Calculated properties

AlN [P63mc], extrinsic stacking fault on (0001) by HSE06 on r²SCAN geometries (remark: not checked against measurements) → planar fault energy 349 mJ/m²
BN [F-43m], intrinsic stacking fault on (111), under 2% tensile biaxial strain in the plane by HSE06 on r²SCAN geometries (remark: not checked against measurements) → planar fault energy 260 mJ/m²
Pd [Fm-3m, No. 225], coherent twin interface on the (111) plane, stretched by 3% perpendicular to the plane, with the work term for that constant stress included by DFT (r2SCAN) (remark: not checked against measurements) → planar fault energy 59.8 mJ/m²
AlSb [F-43m, No. 216], coherent twin interface on the (111) plane, rotation twin, 3% tensile strain normal to the plane, including the work done against that constant stress by PBEsol on r²SCAN geometries (remark: not checked against measurements) → planar fault energy 6.4 mJ/m²
InSb [F-43m, No. 216], anti-phase boundary on the (110) plane, after in-plane rigid-body translation from the ideal structure, 3% tensile strain normal to the plane, including work against the constant stress by LDA on r²SCAN geometries (remark: not checked against measurements) → planar fault energy 187 mJ/m²
InP [F-43m, No. 216], coherent twin interface on the (111) plane, rotational twin, free-electron concentration 2×10²⁰ cm⁻³ by LDA on r²SCAN geometries (remark: not checked against measurements) → planar fault energy 11.3 mJ/m²
BAs [F-43m, No. 216], extrinsic stacking fault (ESF) on (111) by DFT (r2SCAN) (remark: not checked against measurements) → planar fault energy 37.0 mJ/m², unrelaxed fault energy 46.6 mJ/m²
Si [Fd-3m, No. 227], coherent twin interface on the (111) plane, hole concentration 10×10²⁰ cm⁻³ by HSE06 on r²SCAN geometries (remark: not checked against measurements; the cell has little or no gap) → planar fault energy 15.4 mJ/m²
InN [P6_3mc, No. 186], I_1 stacking fault on (0001), in-plane biaxial strain of +2% (positive = tensile) by DFT (r2SCAN) (remark: not checked against measurements) → planar fault energy 56.0 mJ/m²
SiC [P63mc], single Shockley stacking fault (4,2) on (0001), 6H polytype, Zhdanov numbers counted towards the Si face, with 10×10²⁰ free holes per cm³ by HSE06 on r²SCAN geometries (remark: not checked against measurements; the cell has little or no gap) → planar fault energy 1.8 mJ/m²
Ru [P63/mmc], I1 stacking fault on (0001), under 3% compressive strain along the plane's normal, counting the work against that constant stress by PBEsol on r²SCAN geometries (remark: not checked against measurements) → planar fault energy 437 mJ/m²
Ni3Si [Pm-3m, No. 221], coherent twin interface on the (111) plane by DFT (r2SCAN) (remark: not checked against measurements) → planar fault energy 236 mJ/m²
CdS [P6_3mc, No. 186], I_2 stacking fault on (0001), stretched by 3% perpendicular to the plane, with the work term for that constant stress included by HSE06 on r²SCAN geometries (remark: not checked against measurements) → planar fault energy 9.3 mJ/m²
the I2 stacking fault on (0001) in a random hcp Ru0.833Ir0.167 alloy, without segregation by RPBE on r²SCAN geometries (remark: the same calculation in r2SCAN missed its lab check) → planar fault energy 510 mJ/m²
ZrC [Fm-3m, No. 225], coherent (111) twin boundary with anions at the boundary plane by RPBE on r²SCAN geometries (remark: not checked against measurements) → planar fault energy 1771 mJ/m²
InAs [P63mc], inversion domain boundary of Holt's type on (10-10), after sliding sideways from the ideal structure by DFT (r2SCAN) (remark: not checked against measurements) → planar fault energy 425 mJ/m²